DD-PBE0 on HSE06 geometries run on 4H-SiC (P63mc), Ti on Si's site next to interstitial H, 4H polytype, charge 0, spin 1/2, on the quasi-cubic site of Si, about Cs symmetry, nucleus: Si with 4 C at 1.84 to 1.93 Å, 2.83 Å from the atom with the most spin (remark: this charge is never the stable one; the isotropic part lacks core polarization) finished: Fermi-contact hyperfine coupling a for silicon-29 = -46.2 MHz, anisotropic part b of the silicon-29 hyperfine interaction (where A∥ = a + 2b) = -1.20 MHz
PBEsol on HSE06 geometries run on diamond cubic Si (Fd-3m), Pt on Si's site next to S on Si's site, charge +1, spin 1/2, about C1 symmetry, nucleus: Si with 4 Si at 2.35 to 2.37 Å, 3.86 Å from the atom with the most spin, mean of 2 alike (remark: the isotropic part lacks core polarization) finished: Fermi-contact hyperfine coupling a for silicon-29 = -25.0 MHz, anisotropic part b of the silicon-29 hyperfine interaction (where A∥ = a + 2b) = -3.64 MHz